First-principles data

crystal, system, method, remark, result
2H-MoSe2 (P63/mmc) with Re on 4.17% of the Mo sites (6.7×10²⁰ cm⁻³), "bulk layered crystal, periodic array of neutral dopants, at the undoped r2SCAN+rVV10 lattice", r2SCAN+rVV10, "not checked against measurements; rough, as the carriers share unlike valleys", average relative change in lattice parameter for an unconstrained cell -0.102 %; lattice strain parallel to c on releasing the cell constraint -0.173 %; linear strain transverse to c on releasing the cell constraint -0.066 %; fractional lattice constant change divided by dopant number density -1.51 Å^3; calculated lattice-strain component of ΔEg upon doping -0.008 eV
"Ge-doped AlN (P63mc, 6.25% of Al sites substituted, 3.0×10²¹ cm⁻³)", "periodically repeated neutral dopants, lattice constants fixed at the undoped r2SCAN values", r²SCAN, not checked against measurements, average relative change in lattice parameter for an unconstrained cell 0.611 %; lattice strain parallel to c on releasing the cell constraint 0.943 %; linear strain transverse to c on releasing the cell constraint 0.445 %; fractional lattice constant change divided by dopant number density 2.03 Å^3; calculated lattice-strain component of ΔEg upon doping -0.141 eV
InSb (F-43m) with Cd replacing 3.12% of the In atoms (4.5×10²⁰ cm⁻³), "ordered array of charge-neutral dopants, undoped lattice constants from r2SCAN+rVV10", r²SCAN, not checked against measurements, average relative change in lattice parameter for an unconstrained cell -0.054 %; fractional lattice constant change divided by dopant number density -1.20 Å^3; calculated lattice-strain component of ΔEg upon doping 0.010 eV
2H-MoTe2 (P63/mmc) with F on 1% of the Te sites (2.6×10²⁰ cm⁻³), "bulk layered crystal, periodic array of neutral dopants, at the undoped r2SCAN+rVV10 lattice, site symmetry m", r2SCAN+rVV10, "not checked against measurements; another form is close in energy, and other methods may prefer it", average relative change in lattice parameter for an unconstrained cell -0.069 %; lattice strain parallel to c on releasing the cell constraint 0.054 %; linear strain transverse to c on releasing the cell constraint -0.131 %; fractional lattice constant change divided by dopant number density -2.67 Å^3; calculated lattice-strain component of ΔEg upon doping 0.006 eV